According to r2SCAN, orthorhombic TiTaCo (space group Fmmm) has an elastic constant (C44) of 26.8 GPa, an elastic constant (C55) of 58.3 GPa and an elastic constant (C66) of 34.3 GPa. At the r2SCAN+U level, CaLaAgFeO6 (space group P1) shows an elastic constant (C24) of -8.0 GPa, an elastic constant (C25) of 10.0 GPa, an elastic constant (C26) of -23.2 GPa, an elastic constant (C34) of -7.2 GPa, an elastic constant (C35) of -23.9 GPa and an elastic constant (C36) of -19.0 GPa. At the r2SCAN+U level, monoclinic Mg2Mn(PO4)2 (space group P21/c) shows an elastic constant (C44) of 52.1 GPa, an elastic constant (C55) of 31.9 GPa, an elastic constant (C66) of 37.3 GPa, an elastic constant (C15) of -4.2 GPa, an elastic constant (C25) of -5.1 GPa and an elastic constant (C35) of -16.1 GPa. According to r2SCAN, triclinic monocalcium phosphate (space group P-1) has an elastic constant (C24) of -2.3 GPa, an elastic constant (C25) of -9.6 GPa, an elastic constant (C26) of 3.9 GPa, an elastic constant (C34) of -3.3 GPa, an elastic constant (C35) of -18.6 GPa and an elastic constant (C36) of -0.9 GPa.